Within r²SCAN ΔSCF, an O atom (of a hydroxyl; neighbours Ga at 1.99 Å (which has 6 O), In at 2.13 Å (4 O); H at 0.987 Å; 0.99 Å from the defect) at interstitial H (charge -1; as a hydroxyl; nearest metals Ga at 2.7 Å, Ga at 2.7 Å, In at 2.8 Å, In at 2.8 Å and Ga at 3.2 Å) in amorphous In-Ga oxide (In:Ga = 3:1) (remark: a learned potential made the glass; metals trap two of the electrons, and in HSE06 such forms are almost never as stable as charge +1; includes a lasting rearrangement of the glass; without the cell's charged background, about 0.2 eV higher per unit of positive charge) is found to have a ΔE_B(O 1s) with respect to the pristine-film O average of 0.31 eV.
An O atom (neighbours Ga at 1.80 Å (which has 4 O), In at 2.18 Å (6 O), In at 2.19 Å (6 O)) in amorphous 5:1:3 indium-gallium-zinc oxide (defect-free, melt-quenched sample 6) was studied in r²SCAN ΔSCF (remark: not checked against measurements; a learned potential made the glass), where its ΔE_B(O 1s) with respect to the pristine-film O average equals 0.24 eV.
Within HSE06 ΔSCF, an O atom (bonded to 1 Ga at 1.74 Å and 1 Zn at 1.81 Å with an angle of 123°; 4.0 Å from the defect's centre; 0.8 Å into the amorphous InGa3Zn2O8 from the interface) at N on O's site with added H (charge +6; 1.6 Å into the amorphous InGa3Zn2O8 from the interface) in a stack of amorphous Al2O3 on amorphous InGa3Zn2O8 (remark: atoms' shifts narrowly missed their lab check; one small model of the interface; includes a wider rearrangement of the stack; an unsure alignment) is found to have an E_B(O 1s, with defect) − E_B(O 1s, same atom without defect) of 0.16 eV.
The O atom (of those within 4 Å) whose 1s level changes most at interstitial H (charge -1) in amorphous InGaZnO4 was studied in HSE06 ΔSCF on r²SCAN geometries (remark: not checked against measurements; a learned potential made the glass; without the cell's charged background, about 0.2 eV higher per unit of positive charge; some sites aren't minima in HSE06; some sites include a lasting rearrangement of the glass; most sites probably have a lower form), where its O 1s XPS binding energy shift from the oxygen average of the defect-free film, mean of the 4 sites coordinated to 1 In and 2 Ga equals 0.30 eV and its site-averaged O 1s CLS in 1 In + 1 Ga + 1 Zn coordination (5 sites, site BE minus mean O BE in the defect-free film) equals -0.37 eV.
Within r²SCAN ΔSCF on r²SCAN+rVV10 geometries, an O atom (bonded to H and C; accepting an H bond from O, donating 2 H bonds to O) of intact adsorbed acetylacetone (enol) on hydroxyl-terminated monoclinic HfO2 (-111) (terminal OH: 2.3 nm⁻², bridging OH: 2.3 nm⁻², H2O: 2.3 nm⁻²) (coverage = 0.76/nm2) (remark: not checked against measurements; at best metastable, as a reacted form is lower) is found to have an O 1s XPS binding-energy shift w.r.t. O bonded to H and C in gas-phase 2,4-pentanedione (Hacac) of 0.49 eV, an initial-state part of the O 1s shift (relative to O bonded to H and C in gaseous Hacac) of 1.59 eV and a final-state (screening) part of the O 1s shift (relative to O bonded to H and C in gaseous Hacac) of -1.10 eV.
Within r²SCAN ΔSCF, an O atom (neighbours Ga at 1.78 Å (which has 4 O), Zn at 1.88 Å (4 O), Zn at 1.97 Å (4 O)) in amorphous 2:1:3 indium-gallium-zinc oxide (defect-free, melt-quenched sample 7) (remark: not checked against measurements; a learned potential made the glass) is found to have a ΔE_B(O 1s) with respect to the pristine-film O average of -0.22 eV.
An O atom (bonded to Mo) of intact adsorbed MoO2Cl2 on clean wurtzite ZnO(10-10) (coverage = 0.75/nm2) was studied in PBEsol ΔSCF on r²SCAN+rVV10 geometries (remark: not checked against measurements; partly dissociated, with a bond stretched by over 18%; at best metastable, as a reacted form is lower; less sure, as electrons probably drifted into a level that the hole pulls down), where its O 1s XPS chemical shift referenced to the O atom bonded to Mo in the free MoO2Cl2 molecule equals -1.97 eV.
Within LAK ΔSCF on r²SCAN geometries, an O atom (of a hydroxyl; neighbours Ga at 1.87 Å (which has 4 O), In at 2.16 Å (5 O); H at 1.006 Å; 1.01 Å from the defect) at interstitial H (charge +1; as a hydroxyl; nearest metals Ga at 2.5 Å, Zn at 2.6 Å, Ga at 2.7 Å, In at 2.7 Å and In at 2.8 Å) in amorphous 1:1:2 indium-gallium-zinc oxide (remark: a learned potential made the glass; includes a lasting rearrangement of the glass; without the cell's charged background, about 0.2 eV higher per unit of positive charge) is found to have a ΔE_B(O 1s) with respect to the pristine-film O average of 1.39 eV.
An O atom (of a hydroxyl; neighbours Zn at 2.08 Å (which has 4 O), In at 2.15 Å (6 O), In at 2.32 Å (6 O); H at 0.999 Å; 1.0 Å from the defect) at interstitial H (charge +1; as a hydroxyl; nearest metals In at 2.5 Å, Zn at 2.5 Å, Zn at 2.8 Å, In at 2.9 Å and In at 3.0 Å) in amorphous 3:2:1 indium-gallium-zinc oxide was studied in r²SCAN ΔSCF (remark: a learned potential made the glass; without the cell's charged background, about 0.2 eV higher per unit of positive charge), where its ΔE_B(O 1s) with respect to the pristine-film O average equals 1.31 eV.
Within r²SCAN ΔSCF on HSE06 geometries, an O atom (bonded to 1 O at 1.44 Å and 2 Hf at 2.23 to 2.25 Å; 2.8 Å from the defect's centre; 1.2 Å into the amorphous HfO2 from the interface) at In on Hf's site (charge +1; 0.6 Å into the amorphous HfO2 from the interface) in a stack of amorphous HfO2 on amorphous InGaZn4O7 (remark: atoms' shifts narrowly missed their lab check; one small model of the interface; includes a wider rearrangement of the stack) is found to have an oxygen 1s binding energy minus its average over the interior of the amorphous HfO2 lacking the defect of 2.17 eV.
Within r²SCAN ΔSCF, an O atom (of a hydroxyl; neighbours Zn at 2.06 Å (which has 4 O), Zn at 2.15 Å (4 O), In at 2.25 Å (6 O); H at 0.973 Å; 0.97 Å from the defect) at interstitial H (charge +1; as a hydroxyl; nearest metals Zn at 2.4 Å, Zn at 2.5 Å, In at 2.6 Å, Ga at 2.6 Å and Ga at 2.8 Å) in amorphous 4:1:1 indium-gallium-zinc oxide (remark: a learned potential made the glass; without the cell's charged background, about 0.2 eV higher per unit of positive charge) is found to have a ΔE_B(O 1s) with respect to the pristine-film O average of 1.98 eV.
An O atom (neighbours Ga at 1.86 Å (which has 4 O), Ga at 1.90 Å (4 O), Zn at 2.08 Å (5 O); 2.82 Å from the defect) at an O vacancy holding one H (charge +1; as H on metal; the missing O was bonded to 2 Ga and 1 Zn; nearest metals Ga at 1.8 Å, Zn at 2.0 Å, Ga at 2.8 Å, Zn at 3.3 Å and Ga at 3.5 Å) in amorphous 1:3:2 indium-gallium-zinc oxide was studied in LAK ΔSCF on r²SCAN geometries (remark: not checked against measurements; a learned potential made the glass; includes a lasting rearrangement of the glass; without the cell's charged background, about 0.2 eV higher per unit of positive charge), where its ΔE_B(O 1s) with respect to the pristine-film O average equals 0.07 eV.
An O atom (bonded to 1 Si at 1.59 Å and 1 Hf at 1.97 Å with an angle of 129°; 3.0 Å from the defect's centre; 0.3 Å into the amorphous SiO2 from the SiO2/HfO2 interface nearest the channel's upper face) at an O vacancy (charge 0; 0.9 Å into the amorphous HfO2 from the SiO2/HfO2 interface nearest the channel's upper face) in a stack of HfO2/SiO2 on a (110)-oriented silicon substrate was studied in HSE06 ΔSCF (remark: atoms' shifts narrowly missed their lab check; one small model of the interface), where its O 1s XPS chemical shift from the mean line inside the amorphous SiO2 on the top face of the channel in the defect-free stack equals -1.51 eV.
An O atom (neighbours Zn at 1.90 Å (which has 4 O), Zn at 1.97 Å (4 O), Zn at 2.01 Å (4 O), In at 2.07 Å (5 O); 2.3 Å from the defect) at an O vacancy (charge +2; the missing O was bonded to 2 In and 2 Zn; nearest metals In at 2.2 Å, Zn at 2.3 Å, Zn at 2.5 Å, In at 2.7 Å and Zn at 2.9 Å) in amorphous In-Zn oxide (In:Zn = 1:1) was studied in r²SCAN ΔSCF (remark: not checked against measurements; a learned potential made the glass; includes a lasting rearrangement of the glass; without the cell's charged background, about 0.2 eV higher per unit of positive charge), where its ΔE_B(O 1s) with respect to the pristine-film O average equals 0.43 eV.
Within r²SCAN ΔSCF, an O atom (neighbours Ga at 1.86 Å (which has 4 O), In at 2.04 Å (5 O), In at 2.31 Å (5 O); 1.98 Å from the defect) at an O vacancy (charge +2; the missing O was bonded to 1 In and 2 Ga; nearest metals Ga at 2.2 Å, In at 2.2 Å, Ga at 2.8 Å, Zn at 3.0 Å and In at 3.1 Å) in amorphous 2:3:1 indium-gallium-zinc oxide (remark: not checked against measurements; a learned potential made the glass; without the cell's charged background, about 0.2 eV higher per unit of positive charge) is found to have a ΔE_B(O 1s) with respect to the pristine-film O average of 0.27 eV.
An O atom (bonded to 4 Zr at 2.15 to 2.68 Å; 5.1 Å from the defect's centre; 5.1 Å into the amorphous ZrO2 from the other interface) at an O vacancy (charge 0; 5.6 Å into the amorphous ZrO2 from the interface) in a stack of a-ZrO2-coated a-Al2O3 was studied in HSE06 ΔSCF (remark: atoms' shifts narrowly missed their lab check; one small model of the interface), where its oxygen 1s binding energy minus its average over the interior of the amorphous ZrO2 lacking the defect equals -0.18 eV.
An O atom (bonded to C; accepting an H bond from O) of intact adsorbed hexafluoroacetylacetone (enol) on clean (100) surface of MgO (coverage = 0.71/nm2) was studied in PBEsol ΔSCF on r²SCAN+rVV10 geometries (remark: not checked against measurements; at best metastable, as a reacted form is lower; a bond of the surface opens), where its O 1s chemical shift relative to O bonded to C in gas-phase Hhfac equals -3.18 eV.
Within PBEsol ΔSCF on r²SCAN geometries, an O atom (bonded to 1 Si at 1.66 Å and 3 Al at 1.96 to 2.05 Å; bonded to the added Si; 3.2 Å into the amorphous Al2O3 from the electrode's outer plane) at Si on Al's site (3.1 Å into the amorphous Al2O3 from the electrode's outer plane) in a stack of amorphous Al2O3 between W(110) electrodes with 6.2 more O per nm² (remark: atoms' shifts narrowly missed their lab check; one small model of the interface; the stack has a lower, rebuilt form; includes a wider rearrangement of the stack; the shift's zero is unsure by a few tenths of an eV) is found to have a ΔBE(O 1s) vs. the defect-free a-Al2O3 average at 3–5.5 Å from the metal of 1.06 eV, an initial-state component of the O 1s CLS vs. the mean line in defect-free a-Al2O3 at 3–5.5 Å from the metal of 1.34 eV and an O 1s ΔBE, final-state part (ref. mean line 3–5.5 Å from the metal in defect-free a-Al2O3) of -0.28 eV.
Within HSE06 ΔSCF, an O atom (bonded to 2 Si at 1.62 Å with an angle of 127°; 2.2 Å from the defect's centre; 5.3 Å into the amorphous SiO2 from the interface) at a Si dangling bond (backed by three O) with added Cl (charge 0; 4.6 Å into the amorphous SiO2 from the interface) in a stack of SiO2/Si(110) (remark: atoms' shifts narrowly missed their lab check; one small model of the interface) is found to have an oxygen 1s binding energy minus its average over the interior of the amorphous SiO2 lacking the defect of 0.02 eV.
Within r²SCAN ΔSCF on HSE06 geometries, an O atom (bonded to 3 Hf at 2.03 to 2.07 Å; 2.4 Å from the defect's centre; 1.9 Å into the amorphous HfO2 from the interface) at an O vacancy (charge 0; 1.8 Å into the amorphous HfO2 from the interface) in a stack of amorphous HfO2 on amorphous InGaZnO4 (remark: atoms' shifts narrowly missed their lab check; one small model of the interface; this charge may be bound only by the small cell) is found to have an oxygen 1s binding energy minus its average over the interior of the amorphous HfO2 lacking the defect of 0.17 eV.
Within r²SCAN ΔSCF, an O atom (bonded to 4 Hf at 2.03 to 2.46 Å; 3.2 Å from the defect's centre; 4.5 Å into the amorphous HfO2 from the electrode's outer plane) at Cl on O's site (1.9 Å into the amorphous HfO2 from the electrode's outer plane) in a stack of amorphous HfO2 film with Ti3AlC(001) top and bottom electrodes (remark: atoms' shifts narrowly missed their lab check; one small model of the interface; the stack's own moments are left out) is found to have an E_B(O 1s, with defect) − E_B(O 1s, same atom without defect) of 0.20 eV.
Within r²SCAN ΔSCF, an O atom (neighbours Ga at 1.87 Å (which has 4 O), Ga at 1.88 Å (5 O), Ga at 1.91 Å (5 O)) in a-InGaO (In:Ga = 1:5) (defect-free, melt-quenched sample 7) (remark: not checked against measurements; a learned potential made the glass) is found to have a ΔE_B(O 1s) with respect to the pristine-film O average of 0.62 eV.
Within LAK ΔSCF on r²SCAN geometries, an O atom (neighbours Ga at 1.80 Å (which has 4 O), Ga at 1.84 Å (4 O), Zn at 2.30 Å (3 O); 3.47 Å from the defect) at an O vacancy holding one H (charge -1; as H on metal; the missing O was bonded to 1 Ga and 3 Zn; nearest metals Zn at 1.7 Å, Ga at 1.7 Å, Zn at 1.8 Å, Zn at 2.1 Å and Zn at 3.7 Å) in a-GaZnO (Ga:Zn = 1:1) (remark: not checked against measurements; a learned potential made the glass; it may ionize in a larger cell; metals trap two of the electrons; without the cell's charged background, about 0.2 eV higher per unit of positive charge) is found to have a ΔE_B(O 1s) with respect to the pristine-film O average of -0.38 eV.
Within r²SCAN ΔSCF, an O atom (neighbours Ga at 1.83 Å (which has 4 O), Ga at 1.85 Å (4 O); 3.94 Å from the defect) at an O vacancy holding one H (charge -1; as H on metal; the missing O was bonded to 3 Ga; nearest metals Ga at 1.4 Å, Ga at 1.7 Å, Ga at 2.1 Å, Ga at 3.1 Å and Ga at 3.5 Å) in am-Ga2O3 (remark: not checked against measurements; a learned potential made the glass; metals trap two of the electrons; without the cell's charged background, about 0.2 eV higher per unit of positive charge) is found to have a ΔE_B(O 1s) with respect to the pristine-film O average of -0.51 eV.